{"formula": "HfZrMnCu", "sg": "F-43m, cubic", "xc": "r²SCAN", "N(E_F) including spin-orbit coupling [per eV per atom]": 0.68, "atomization energy per atom with SOC [eV per atom]": 4.70}